DFT results

Q: What does r2SCAN+rVV10 give for the reaction O-H* + SiHCl3 → O-SiHCl2* + HCl (first ligand exchange) on hydroxylated α-Al₂O₃ substrate, (0001) face, bridging OH site density 15.3 nm⁻² (1.37 nm² surface cell)?
A: The r(Si-O), bond formed, in the product geometry is 1.59 Å.

Q: What does r2SCAN+rVV10//rev-vdW-DF2 give for the Co(CH₃N(CH₃)CH₂CHN(CH₃)CH₃) surface species on the (0001) facet of Co (remark: the same calculation in rev-vdW-DF2 missed its lab check)?
A: The formation energy relative to Co(s), CH₄(g), NH₃(g) and H₂(g) is 5.95 eV.

Q: What does PBEsol give for the Mn solute atom at the (100) surface of Cu (copper) (Fm3̄m, cubic) (on unreconstructed stepped (9 1̄ 1) with 11.4 Å terraces and step edges parallel to [011], one Mn every 7.6 Å along the step direction) (remark: not checked against measurements; the binding is too near zero to tell its sign)?
A: The step-edge binding energy Eb (most favourable terrace site to most favourable step site, positive for attraction to the step) is 0.04 eV, the change in step energy per unit length on moving Mn from the terrace to the step is -5 meV/Å, the log10 of the step-to-terrace site occupancy ratio (most stable site of each, dilute Boltzmann estimate at 25 °C) is 0.7, the log10 of the step-to-terrace site occupancy ratio (most stable site of each, dilute Boltzmann estimate at 200 °C) is 0.4 and the log10 of the step-to-terrace site occupancy ratio (most stable site of each, dilute Boltzmann estimate at 400 °C) is 0.3.

Q: What does HSE06 (partly with r2SCAN force constants) + T-matrix and Boltzmann transport give for the point defect Sn_Zn in zinc-blende ZnSe (charge state +2, free-carrier scattering neglected) (remark: the same calculation in r2SCAN missed its lab check on dopants that give free carriers; the defect's scattering is probably a little low; the change in the bonds probably reaches beyond the atoms calculated)?
A: The phonon thermal conductivity at 300 K and a defect density of 1 × 10¹⁷ cm⁻³ is 17.5 W/mK, the lattice thermal conductivity κL (300 K, 1e18 defects/cm³) is 17.5 W/mK, the κ_lat(300 K) at a defect concentration of 1×10¹⁹ cm⁻³ is 17.0 W/mK, the lattice thermal conductivity at 300 K for a defect concentration of 1 × 10²⁰ cm⁻³ is 13.7 W/mK and the phonon thermal conductivity at 300 K and a defect density of 1 × 10²¹ cm⁻³ is 7.11 W/mK.